DFT results

| crystal | case | theory | remark | E_vac − EF [eV] |
|---|---|---|---|---|
| NbSSe | ultrathin sheet | PBE | doubtful | 5.79 |